cupromolybdite (Cu3Mo2O9) by r2SCAN => mass loss as O2 in the first decomposition step 3.0 %
calcium titanium trioxide (R-3, rhombohedral) by r2SCAN+U => mass loss as O2 in the first decomposition step 5.9 %
Ag2ZnSiO4 (Pc, monoclinic) by HSE06 => mass loss as O2 in the first decomposition step 4.3 %
Pb5HfTi4O15 (Cm, monoclinic) by r2SCAN+U => mass loss as O2 in the first decomposition step 1.2 %
Ca2TiWO6 (P21/c) by r2SCAN+U => mass loss as O2 in the first decomposition step 3.9 %
BT2 (Pnma, orthorhombic) by r2SCAN+U => mass loss as O2 in the first decomposition step 2.0 %
LiHgAsO4 (I-4, tetragonal) by r2SCAN => mass loss as O2 in the first decomposition step 2.3 %
BaRu2O8 (C2/m, monoclinic) by r2SCAN => mass loss as O2 in the first decomposition step 6.8 %
ScSnO2 (R-3m, rhombohedral) by r2SCAN => mass loss as O2 in the first decomposition step 4.1 %
CaPbTi2O6 (Amm2, orthorhombic) by r2SCAN+U => mass loss as O2 in the first decomposition step 3.6 %
Sr2MnGaO5 (Ima2) by r2SCAN => mass loss as O2 in the first decomposition step 3.4 %
NaYIrO4 (Amm2, orthorhombic) by r2SCAN => mass loss as O2 in the first decomposition step 5.1 %